{"formula": "Co9Ge4B2", "sg": "I-42m, tetragonal", "xc": "r²SCAN", "states at the Fermi level per eV per atom of its element (Co 3d)": 0.54, "states at the Fermi level per eV per atom of its element (Ge 4s)": 0.027, "states at the Fermi level per eV per atom of its element (Ge 4p)": 0.13, "states at the Fermi level per eV per atom of its element (B 2p)": 0.12}
{"formula": "AuPdCa", "sg": "Imma, orthorhombic", "xc": "r²SCAN", "states at the Fermi level per eV per atom of its element (Ca 3d)": 0.20, "states at the Fermi level per eV per atom of its element (Pd 4d)": 0.14, "states at the Fermi level per eV per atom of its element (Au 5d)": 0.058}
{"formula": "Ga6ZnMg5", "sg": "Immm, orthorhombic", "xc": "r²SCAN", "states at the Fermi level per eV per atom of its element (Zn 3d)": 0.011, "states at the Fermi level per eV per atom of its element (Ga 4s)": 0.092, "states at the Fermi level per eV per atom of its element (Ga 4p)": 0.41}
{"formula": "BiAgGeTe3", "sg": "Imm2, orthorhombic", "xc": "r2SCAN+rVV10", "states at the Fermi level per eV per atom of its element (Ag 4d)": 0.010, "states at the Fermi level per eV per atom of its element (Bi 6s)": 0.003, "states at the Fermi level per eV per atom of its element (Bi 6p)": 0.076, "states at the Fermi level per eV per atom of its element (Ge 4s)": 0.009, "states at the Fermi level per eV per atom of its element (Ge 4p)": 0.009, "states at the Fermi level per eV per atom of its element (Te 5s)": 0.004}
{"formula": "GaTa3", "sg": "Cmcm, orthorhombic", "xc": "r²SCAN", "states at the Fermi level per eV per atom of its element (Ta 5d)": 0.44, "states at the Fermi level per eV per atom of its element (Ga 4s)": 0.010, "states at the Fermi level per eV per atom of its element (Ga 4p)": 0.10}
{"formula": "Tl3SbO7", "sg": "Cmcm, orthorhombic", "xc": "r²SCAN", "states at the Fermi level per eV per atom of its element (Tl 6s)": 0.002, "states at the Fermi level per eV per atom of its element (Tl 6p)": 0.00, "states at the Fermi level per eV per atom of its element (Sb 5s)": 0.001, "states at the Fermi level per eV per atom of its element (Sb 5p)": 0.00, "states at the Fermi level per eV per atom of its element (O 2p)": 0.041}
{"formula": "TaFeTe5", "sg": "Cmcm, orthorhombic", "xc": "r2SCAN+rVV10", "states at the Fermi level per eV per atom of its element (Fe 3d)": 0.76, "states at the Fermi level per eV per atom of its element (Ta 5d)": 0.27, "states at the Fermi level per eV per atom of its element (Te 5s)": 0.009, "states at the Fermi level per eV per atom of its element (Te 5p)": 0.26}
{"formula": "ZnPdCaSi2", "sg": "I-4m2, tetragonal", "xc": "r²SCAN", "states at the Fermi level per eV per atom of its element (Ca 3d)": 0.23, "states at the Fermi level per eV per atom of its element (Pd 4d)": 0.22, "states at the Fermi level per eV per atom of its element (Zn 3d)": 0.015, "states at the Fermi level per eV per atom of its element (Si 3p)": 0.32}
{"formula": "ULiKSe3", "sg": "Cmcm, orthorhombic", "xc": "r2SCAN+rVV10", "states at the Fermi level per eV per atom of its element (U 6d)": 0.085, "states at the Fermi level per eV per atom of its element (U 5f)": 1.70, "states at the Fermi level per eV per atom of its element (Se 4p)": 0.068}
{"formula": "AlZn2Ag6", "sg": "C2/c, monoclinic", "xc": "r²SCAN", "states at the Fermi level per eV per atom of its element (Ag 4d)": 0.040, "states at the Fermi level per eV per atom of its element (Zn 3d)": 0.004, "states at the Fermi level per eV per atom of its element (Al 3p)": 0.41}
{"formula": "ZnCuBa2O2Se2", "sg": "P3m1, trigonal", "xc": "r²SCAN", "states at the Fermi level per eV per atom of its element (Ba 5d)": 0.057, "states at the Fermi level per eV per atom of its element (Cu 3d)": 1.16, "states at the Fermi level per eV per atom of its element (Zn 3d)": 0.002, "states at the Fermi level per eV per atom of its element (O 2p)": 0.30, "states at the Fermi level per eV per atom of its element (Se 4p)": 0.53}
{"formula": "YRuGa3", "sg": "Pm-3m", "xc": "r²SCAN", "states at the Fermi level per eV per atom of its element (Y 4d)": 0.34, "states at the Fermi level per eV per atom of its element (Ru 4d)": 0.64, "states at the Fermi level per eV per atom of its element (Ga 4s)": 0.038, "states at the Fermi level per eV per atom of its element (Ga 4p)": 0.18}
{"formula": "Ir2Ca2Si2B", "sg": "C2/m, monoclinic", "xc": "r²SCAN", "states at the Fermi level per eV per atom of its element (Ca 3d)": 0.20, "states at the Fermi level per eV per atom of its element (Ir 5d)": 0.20, "states at the Fermi level per eV per atom of its element (Si 3p)": 0.14, "states at the Fermi level per eV per atom of its element (B 2p)": 0.14}
{"formula": "Rb2CeCu3Te5", "sg": "C2/m", "xc": "r2SCAN+rVV10", "states at the Fermi level per eV per atom of its element (Ce 5d)": 0.075, "states at the Fermi level per eV per atom of its element (Ce 4f)": 1.92, "states at the Fermi level per eV per atom of its element (Cu 3d)": 0.021, "states at the Fermi level per eV per atom of its element (Te 5s)": 0.011, "states at the Fermi level per eV per atom of its element (Te 5p)": 0.29}
{"formula": "ZnRh2Cr", "sg": "Fm-3m, cubic", "xc": "r²SCAN", "states at the Fermi level per eV per atom of its element (Cr 3d)": 0.47, "states at the Fermi level per eV per atom of its element (Rh 4d)": 0.43, "states at the Fermi level per eV per atom of its element (Zn 3d)": 0.004}
{"formula": "IrNiCoFe", "sg": "Pmmm, orthorhombic", "xc": "r²SCAN", "states at the Fermi level per eV per atom of its element (Fe 3d)": 0.48, "states at the Fermi level per eV per atom of its element (Co 3d)": 0.85, "states at the Fermi level per eV per atom of its element (Ni 3d)": 0.72, "states at the Fermi level per eV per atom of its element (Ir 5d)": 0.80}
{"formula": "Sn4Cu2NbTi", "sg": "P4mm, tetragonal", "xc": "r²SCAN", "states at the Fermi level per eV per atom of its element (Ti 3d)": 0.93, "states at the Fermi level per eV per atom of its element (Nb 4d)": 0.75, "states at the Fermi level per eV per atom of its element (Cu 3d)": 0.056, "states at the Fermi level per eV per atom of its element (Sn 5s)": 0.008, "states at the Fermi level per eV per atom of its element (Sn 5p)": 0.11}
{"formula": "CuCo3La2Ge4", "sg": "P-4m2, tetragonal", "xc": "r²SCAN", "states at the Fermi level per eV per atom of its element (La 5d)": 0.60, "states at the Fermi level per eV per atom of its element (La 4f)": 0.088, "states at the Fermi level per eV per atom of its element (Co 3d)": 1.06, "states at the Fermi level per eV per atom of its element (Cu 3d)": 0.089, "states at the Fermi level per eV per atom of its element (Ge 4s)": 0.024, "states at the Fermi level per eV per atom of its element (Ge 4p)": 0.34}
{"formula": "GaCr3C2", "sg": "P6_3/mmc, hexagonal", "xc": "r²SCAN", "states at the Fermi level per eV per atom of its element (Cr 3d)": 0.82, "states at the Fermi level per eV per atom of its element (Ga 4s)": 0.017, "states at the Fermi level per eV per atom of its element (Ga 4p)": 0.13, "states at the Fermi level per eV per atom of its element (C 2p)": 0.20}
{"formula": "AlGaPtRu", "sg": "Pmmm, orthorhombic", "xc": "r²SCAN", "states at the Fermi level per eV per atom of its element (Ru 4d)": 0.34, "states at the Fermi level per eV per atom of its element (Pt 5d)": 0.096, "states at the Fermi level per eV per atom of its element (Ga 4s)": 0.012, "states at the Fermi level per eV per atom of its element (Ga 4p)": 0.096, "states at the Fermi level per eV per atom of its element (Al 3p)": 0.093}
{"formula": "ThCoI", "sg": "P-3m1, trigonal", "xc": "r2SCAN+rVV10", "states at the Fermi level per eV per atom of its element (Co 3d)": 0.16, "states at the Fermi level per eV per atom of its element (Th 6d)": 0.31, "states at the Fermi level per eV per atom of its element (Th 5f)": 0.096, "states at the Fermi level per eV per atom of its element (I 5p)": 0.041}
{"formula": "Ag6Zn3In", "sg": "P21/m", "xc": "r²SCAN", "states at the Fermi level per eV per atom of its element (Ag 4d)": 0.039, "states at the Fermi level per eV per atom of its element (Zn 3d)": 0.005, "states at the Fermi level per eV per atom of its element (In 5s)": 0.11, "states at the Fermi level per eV per atom of its element (In 5p)": 0.43}
{"formula": "PdCo4S8", "sg": "C2/m, monoclinic", "xc": "r²SCAN", "states at the Fermi level per eV per atom of its element (Co 3d)": 0.35, "states at the Fermi level per eV per atom of its element (Pd 4d)": 0.11, "states at the Fermi level per eV per atom of its element (S 3p)": 0.20}
{"formula": "CuSr2N", "sg": "Cmcm, orthorhombic", "xc": "r²SCAN", "states at the Fermi level per eV per atom of its element (Sr 4d)": 0.081, "states at the Fermi level per eV per atom of its element (Cu 3d)": 0.017, "states at the Fermi level per eV per atom of its element (N 2p)": 0.088}
{"formula": "Mg6ScY", "sg": "P4/mmm, tetragonal", "xc": "r²SCAN", "states at the Fermi level per eV per atom of its element (Y 4d)": 2.18, "states at the Fermi level per eV per atom of its element (Sc 3d)": 2.20}
{"formula": "Ga3NiV12", "sg": "Pmmm, orthorhombic", "xc": "r²SCAN", "states at the Fermi level per eV per atom of its element (V 3d)": 1.22, "states at the Fermi level per eV per atom of its element (Ni 3d)": 0.53, "states at the Fermi level per eV per atom of its element (Ga 4s)": 0.020, "states at the Fermi level per eV per atom of its element (Ga 4p)": 0.24}
{"formula": "Zn3MgSr3", "sg": "Cmcm, orthorhombic", "xc": "r²SCAN", "states at the Fermi level per eV per atom of its element (Sr 4d)": 0.85, "states at the Fermi level per eV per atom of its element (Zn 3d)": 0.005}
{"formula": "B1 LaSe", "xc": "r2SCAN+rVV10", "states at the Fermi level per eV per atom of its element (La 5d)": 0.87, "states at the Fermi level per eV per atom of its element (La 4f)": 0.23, "states at the Fermi level per eV per atom of its element (Se 4p)": 0.066}
{"formula": "Au2CuGa", "sg": "P4/mmm", "xc": "r²SCAN", "states at the Fermi level per eV per atom of its element (Au 5d)": 0.084, "states at the Fermi level per eV per atom of its element (Cu 3d)": 0.11, "states at the Fermi level per eV per atom of its element (Ga 4s)": 0.098, "states at the Fermi level per eV per atom of its element (Ga 4p)": 0.38}
{"formula": "YNiCu3", "sg": "Cmcm", "xc": "r²SCAN", "states at the Fermi level per eV per atom of its element (Y 4d)": 0.81, "states at the Fermi level per eV per atom of its element (Ni 3d)": 0.73, "states at the Fermi level per eV per atom of its element (Cu 3d)": 0.13}
{"formula": "PdMn2Ti3", "sg": "P4/mmm, tetragonal", "xc": "r²SCAN", "states at the Fermi level per eV per atom of its element (Ti 3d)": 0.22, "states at the Fermi level per eV per atom of its element (Mn 3d)": 0.17, "states at the Fermi level per eV per atom of its element (Pd 4d)": 0.092}
{"formula": "SnRu2La6", "sg": "C2/m, monoclinic", "xc": "r²SCAN", "states at the Fermi level per eV per atom of its element (La 5d)": 0.76, "states at the Fermi level per eV per atom of its element (La 4f)": 0.092, "states at the Fermi level per eV per atom of its element (Ru 4d)": 0.35, "states at the Fermi level per eV per atom of its element (Sn 5s)": 0.022, "states at the Fermi level per eV per atom of its element (Sn 5p)": 0.29}